DFT-HSE06 predicts that La1 O6 Re1 Ta1 (P-4n2) has a computed bandgap of 1.78 eV.
HSE06, with r²SCAN's spin-orbit correction gives Cd1 Te2 Zn1 (P-4m2) (light: sun, lifetime: 1, gap: HSE06, bands: semilocal) a computed band gap Eg in the photovoltaic cell of 1.56 eV.
DFT-r2SCAN gives Co3 K1 O12 Ru4 (Im-3) a computed bandgap of 0.00 eV.
PBEsol+DMFT at 600 K with a fixed double counting, paramagnetic gives C4 Sc3 V1 (Immm) (double counting: fixed, bands: pbesol, kelvin: 600) an Eg (DMFT, paramagnetic) of 0.0 eV, a DMFT mass enhancement 1/Z of 1.24, a γ per formula unit (DMFT) of 10.9 mJ/(mol K²), a largest long-lived local moment of the paramagnet along a single axis from dynamical mean-field theory of 0.47 Bohr magnetons and a largest equal-time local moment ⟨m_z²⟩^(1/2) from dynamical mean-field theory (DMFT) of 1.88 Bohr magnetons.
r²SCAN+rVV10 predicts that Cu1 O3 Sn2 (P-1) has a formation energy per atom of -1.41 eV per atom.
DFT-HSE06 predicts that Mg8Fe2O11 (P-3m1) has a computed bandgap of 2.90 eV.
r²SCAN+rVV10 gives Cl7 Pr1 Zr1 (C2/m) an average volume per atom of 28.2 Å^3/atom.
DFT-r2SCAN gives Au7 C1 Sn2 (P-1) an average volume per atom of 19.1 Å^3/atom.
DFT-HSE06 gives B2 Be2 O5 (C2) a computed lowest direct bandgap of 9.27 eV.
DFT-HSE06 gives O3 Sc1 Ti1 (R-3) a computed bandgap of 2.10 eV.
r²SCAN+rVV10 predicts that ScSn3Bi5 (Pm) has a mass density of 8.45 g/cm³, a signed distance to the hull of all other phases (positive above) of 123 meV/atom, a crystal binding energy relative to isolated atoms of 3.11 eV per atom and a total DOS at the Fermi energy of 0.16 per eV per atom.
DFT-r2SCAN predicts that Ge1 Pa2 S1 (P4/mmm) has a shear modulus of 64 GPa.
DFT-r2SCAN gives CaRu2Si (Pmma) a mass density of 6.06 g/cm³, a crystal binding energy relative to isolated atoms of 4.99 eV per atom and a total DOS at the Fermi energy of 0.785 per eV per atom.
r²SCAN+rVV10 gives Ag3 Br6 Lu1 (C2/m) an average volume per atom of 27.3 Å^3/atom.
DFT-r2SCAN predicts that Al4 La1 Rh1 Si2 (R-3m) has a magnetization M of 0.00 μB per atom.
DFT-r2SCAN gives Sc2VN3 (P63/mmc) an average volume per atom of 10.2 Å^3/atom.
DFT-r2SCAN gives As1 Si1 Ta1 (P4/nmm) a mass density of 9.77 g/cm³, a signed distance to the hull of all other phases (positive above) of -48 meV/atom, a crystal binding energy relative to isolated atoms of 5.71 eV per atom and a total DOS at the Fermi energy of 0.24 per eV per atom.
DFT-r2SCAN gives H1 La1 O2 (P21/m) a bulk modulus B of 91 GPa.
DFT-r2SCAN predicts that Ge3 O8 Si1 (Cmmm) has a mass density of 5.81 g/cm³, a signed distance to the hull of all other phases (positive above) of 50 meV/atom and a crystal binding energy relative to isolated atoms of 5.32 eV per atom.
DFT-r2SCAN gives Mo2 O6 Sr1 (Pmma) (remark: the magnetic order is undecided) a site magnetic moment (max.) of 0.58 Bohr magnetons and a μ_0M_s of 0.17 T.
DFT-HSE06 gives Al1 In1 Ni2 O5 (P21) (remark: the magnetic order is undecided) a site magnetic moment (max.) of 1.73 Bohr magnetons, a μ_0M_s of 0.06 T and an energy of the lowest non-ferromagnetic order relative to the ferromagnetic state of -48 meV per magnetic atom.
r²SCANh predicts that Li1 Mn1 Sb1 (P4/nmm) has an average volume per atom of 21.7 Å^3/atom.
DFT-r2SCAN gives O5 Rh2 Zn1 (P63/mmc) a formation energy per atom of -0.89 eV per atom.
DFT-r2SCAN predicts that the (10-11) surface of 6H-SiC (P63mc) (remark: may be polar) has a surface formation energy of 3.50 J m-2. In the lab, SiC (phase not stated) shows a mean surface energy of 2.8 J/m² (ceramic).